Calculated properties

At the HSE06-D3//r2SCAN+rVV10 level, SiH₃Cl/Ge(100)-p(2×2), clean surface with buckled dimers (intact molecule, surface coverage 0.78 nm^-2) (remark: the same calculation in r2SCAN+rVV10 missed its lab check; at best metastable, as a reacted form is lower in r2SCAN+rVV10) shows an electronic adsorption energy ΔE_ads, exothermic negative of -0.57 eV.
At the DFT-LDA level, Ca-alloyed SrTiO₃ perovskite with 4 Ca on the Sr sublattice per 8 formula units (single quasirandom Pm structure, (001) thin film at a biaxial misfit strain of +3%, pseudocubic lattice parameters a ≤ b) (remark: not checked against measurements; the perovskite cell's tilts and polarity may come from its cation order; for one orientation of the dopants; omits the quantum motion that keeps real SrTiO3 non-polar; includes local shifts around the defects) shows a mean Ti polar displacement along the a axis of 0.189 angstrom, an average polar displacement of Ti along b of 0.120 angstrom and an average polar displacement of Ti along c of 0.000 angstrom.
At the LAK on r2SCAN geometries level, a Zn atom (bonded to 4 O; to 5 O without the defect; 3.50 Å from the defect) at an O vacancy (charge 0; the missing O was bonded to 1 In, 1 Ga and 2 Zn; nearest metals Ga at 1.5 Å, Zn at 1.7 Å, In at 2.3 Å, Zn at 2.6 Å and Zn at 3.3 Å) in amorphous-phase InGaZnO₄ (remark: such values missed their lab check; a learned potential made the glass) shows a nuclear quadrupole coupling constant C_Q of ⁶⁷Zn of -29.5 MHz.
At the transition-state theory on optB88-vdW//r2SCAN+rVV10 (no better than guessing on published processes) level, the initial uptake of bis(cyclopentadienyl)ruthenium after the inhibitor bis(dimethylamino)dimethylsilane (100 Pa; a full layer wherever it stays) on pristine Ru(0001) against a methylated amorphous SiO₂ model of SiOCH bearing 2.8 Si-CH₃ and 1.4 OH groups per nm² (at 10 Pa precursor) (remark: r2SCAN+rVV10 missed its lab check on sticking probabilities; first steps on ideal surfaces, not a film's selectivity; one patch of a glass that a learned potential made; the slab may have a lower form; this approach missed its lab check on selectivity; uptake on Ru(0001) may be too high) shows a log10 of the uptake rate ratio of Ru(0001) to SiOCH at 150 °C of 14.6, a log10 of the uptake rate ratio of Ru(0001) to SiOCH at 250 °C of 10.9 and a log10 of the uptake rate ratio of Ru(0001) to SiOCH at 350 °C of 8.4.
At the PBEsol on HSE06 geometries level, N on O's site in bixbyite In2O3 (Ia-3) (charge +3, spin 1, about C1 symmetry, nucleus: O with 4 In at 2.06 to 2.30 Å, 3.22 Å from the atom with the most spin) shows a ¹⁷O hyperfine coupling (A_xx + A_yy + A_zz)/3 of -1.97 MHz, a ¹⁷O anisotropic hfi parameter (A∥ − a)/2 of -2.37 MHz, a nuclear quadrupole coupling constant of ¹⁷O of -1.59 MHz and an integrated spin magnetization in the atom's Voronoi volume of 0.028 electrons.
According to detailed balance with unit sticking on optB88-vdW//rev-vdW-DF2, CH₃CCC(CH₃)O on Al-terminated RuAl(100) (remark: the same calculation in rev-vdW-DF2 missed its lab check on binding energies) has a log10(k_des/s⁻¹) at 200 °C of -12.9, a log10(k_des/s⁻¹) at 300 °C of -7.3 and a log10(k_des/s⁻¹) at 400 °C of -3.4.
According to ωB97M-V//r2SCAN+rVV10, the reaction Co* + 2 Cl* + 2 CH4(g) → Co vacancy + Co(CH3)2(g) + 2 HCl(g) at a top Co atom (originally bonded to 5 Cl) on CoCl₂(101̄4) slab (cell area 1.49 nm²) (remark: r2SCAN+rVV10 missed its lab check on which materials etch) has an energy change of the overall reaction per etched atom of 7.10 eV.
At the PBEsol (partly with r2SCAN force constants) + T-matrix and Boltzmann transport level, Mg on In's site in zinc-blende InAs (F-43m) (charge -1, no free-carrier scattering, 1e20 defects/cm³) (remark: the same calculation in r2SCAN missed its lab check on dopants that give free carriers; the change in the bonds probably reaches beyond the atoms calculated; the host's gap nearly or wholly closes in this functional) shows a lattice thermal conductivity at 300 K with defect scattering from the mass difference only of 16.7 W m⁻¹ K⁻¹.
According to r2SCAN+rVV10, the reaction [C5H7O2]* + Hf(NO3)4 → NO3* + [C5H7O2]Hf(NO3)3 at a full inhibitor layer of acetylacetone (enol) (bound by Hacac + NH2* → C5H7O2* + NH3; 3.4 per nm²) on amorphous Si₃N₄ with surface densities of 4.3 NH₂ and 4.3 NH per nm² (supercell area of 1.16 nm²) (remark: not checked against measurements; a higher saddle may lie on the way; from a constrained structure, not a true saddle; its edge-sharing tetrahedra may be unusually reactive; one patch of a glass that a learned potential made; the slab has a lower form) has a transition-state energy relative to the separated reactants of 2.68 eV and a transition-state energy relative to the adsorbed state of 4.34 eV.
At the HSE06 hybrid DFT level, a F interstitial defect (Fᵢ) in monoclinic ZrO₂ (remark: a lower state may be missing; the guest may have taken a host atom's site; the host's gap may be too narrow; this method missed its lab check) shows a transition level ε(3+/+) measured from the VBM of 0.84 eV, a transition level ε(3+/+) measured down from the CBM of 4.43 eV, a transition level ε(+/−) measured from the VBM of 1.91 eV and a transition level ε(+/−) measured down from the CBM of 3.36 eV.
At the ωB97X-D3(BJ) level, gaseous CrCl3 (name: chromium trichloride) shows a Cr–Cl distance (center to ligand) of 2.119 angstrom and an angle subtended at Cr by two Cl atoms of 119 deg.
At the transition-state theory on optB88-vdW//r2SCAN+rVV10 level, dicarbonyl(methylcyclopentadienyl)(nitrosyl)molybdenum adsorbed on a full inhibitor layer of bis(dimethylamino)dimethylsilane (bound by SiMe2(NMe2)2 → SiC4H12N* + C2H6N*; 1.1 per nm²) on clean TiN(100) (supercell area of 1.78 nm²) (remark: not checked against measurements; it binds more strongly between the inhibitors; with estimated vibrations) shows an Arrhenius E_a for molecular desorption at 250 °C of 1.35 eV, a log10 of the rate coefficient for molecular desorption in s⁻¹ at 150 °C of 4.2, a log10 of the rate coefficient for molecular desorption in s⁻¹ at 250 °C of 7.3 and a log10 of the rate coefficient for molecular desorption in s⁻¹ at 350 °C of 9.4.
At the r2SCAN+rVV10 level, an unsupported 8-cation-layer (111) slab cleaved from ferroelectric o-Hf₀.₅Zr₀.₅O₂ (Pca21) (polar c axis, alternating Hf/Zr planes, 1 × (F⁻ added to the positive face, O → F on the negative face) per 45 Å² surface cell) (remark: not checked against measurements) shows a surface energy per unit area (mean of both faces, relative to the crystal and free HF and H2O at 0 K) of 1.06 J m⁻², an energy with respect to the bulk monoclinic (P21/c) phase and isolated HF and H₂O molecules at 0 K of 226.0 meV per cation, a total energy of the corresponding bulk phase relative to the bulk m-phase (P21/c) of 38.7 meV per cation, an energy change relative to the clean slab per surface charge pair added, with HF uptake and H₂O release (negative if favourable) of -3.957 eV, a vacuum level on the side the polarization points toward minus that on the opposite side of 0.71 eV and an ionisation energy change ΔIE from the bare film (bulk band-edge reference, two-face average) of 0.11 eV.
According to r2SCAN meta-GGA, Ga-site Si (SiGa) in wurtzite GaN (P6₃mc) (charge +1, C3v symmetry, local vibrational mode: the 4th highest of 5, 2-fold degenerate, in a phonon gap) has a squared amplitude of the normalized mass-weighted eigenvector on a nearby Ga atom (smaller value of 2 such atoms) of 0.03.
At the rev-vdW-DF2 level, conversion of the ring species cyclo[C(CHC)CH(O)CHCCHCH]* to cyclo[C(CHC)CH(O)CHCCCH]* with release of H* onto Ru(101̄1) (remark: this method missed its lab check) shows a transition-state energy relative to the adsorbed reactant of 0.71 eV.
According to ωB97M-V/C-PCM//B3LYP-D4, the hydrolytic cleavage of the Si-Si bond of Si(OH)₃-SiH₃ in liquid water (cluster model for Si) (associative reaction in pure water with 2 more waters included explicitly) (remark: this method missed its lab check) has a largest free energy barrier at 25 °C measured from the reactants or any preceding minimum of 102.8 kJ mol⁻¹ and a log₁₀(k_TST/s⁻¹) per bond (pure H₂O, 25 °C) of -5.2.
According to scalar-relativistic r2SCAN, a pair of neutral Li and Ba atoms in vacuum (stationary Ba atom bombarded by Li at the stated lab energy, classical treatment, repulsive wall only, lowest state found) (remark: not checked against measurements) has a nuclear stopping cross-section ε_n at an incident energy of 105 eV of 24.3 eV Å², a nuclear stopping cross-section ε_n at an incident energy of 315 eV of 36.8 eV Å², a nuclear stopping cross-section ε_n at an incident energy of 1051 eV of 51.0 eV Å² and a nuclear stopping cross-section ε_n at an incident energy of 3152 eV of 60.4 eV Å².
At the PBEsol on rescaled r2SCAN geometries (VASP) level, substitutional Si on the Al sublattice at an anti-phase boundary on (111) in ScAl₃ (Pm3̄m) (displacement vector 1/2[11̄0], relative to its bulk site) (remark: not checked against measurements) shows a site energy at 1.1 Å from the fault center with 8 Al and 4 Sc neighbors of -0.131 eV and a site energy at 1.1 Å from the fault center with 9 Al and 3 Sc neighbors of -0.034 eV.
According to LAK, PdH (Fm3̄m) (structure optimized with r2SCAN) (remark: the lattice has imaginary phonons at 295 K in one or more functionals) has a mean Fermi velocity v_F of 8.42 ×10⁵ m/s.
At the rev-vdW-DF2 level, the band of the symmetric C-H stretch of CH3 bonded to Si (3 modes per cell) at the reacting site after the step N-H* + SiMe3(NMe2) → N-SiMe3* + HNMe2 on NH₂/H-terminated Si(100)-(2×1) (one of each per dimer, all NH₂ on the same side of the dimer row) (simulation cell of 1.2 nm²) (remark: not checked against measurements; the product may have lower forms) shows an I_IR per cell (E ⊥ surface) of 3.1 km/mol.
According to r2SCAN meta-GGA, an interstitial O2 molecule in amorphous In-Ga oxide (In:Ga = 1:2) (at a site beside a void where it rests at charge 0 as a triplet O2 molecule, with O bonded to no metal, and O bonded to no metal) (remark: a learned potential made the glass; not checked against measurements, and a related check on crystals missed; one site in one model) has a transition level ε(0/2−) measured down from the CBM of 0.86 eV, a transition level ε(0/−) measured down from the CBM of 1.20 eV and a transition level ε(−/2−) measured down from the CBM of 0.53 eV.
According to rev-vdW-DF2, an ordered monolayer of the carboxylic acid C5H10O2 (R-COOH → RCOO* + ½ H2, R = butyl) on bare Au(111) (4.58 molecules per nm², 1 per cell) (remark: not checked against measurements; without the herringbone reconstruction) has a per-molecule reaction energy ΔE_r (from the uncoated surface and gaseous reactant, ΔE_r < 0 favorable) of 0.00 eV, an area-normalised energy of reaction between the uncoated substrate and the vapour (negative when exothermic) of 0.0 eV/nm² and a substrate work function before coating of 5.44 eV.
According to scalar-relativistic PBE0, a pair of neutral Re and Pt atoms in vacuum (lowest state found, head-on (180° c.m. scattering), c.m. energies) (remark: not checked against measurements) has a minimum approach distance at an energy of 1000 eV of 0.772 angstrom and a minimum approach distance at an energy of 3000 eV of 0.585 angstrom.
At the rev-vdW-DF2 level, the reaction SiCl2I2* → SiCl2I* + I* on Si-terminated C54-TiSi2(111) (remark: not checked against measurements) shows a ΔE_r (each adsorbed species calculated separately) of -1.19 eV.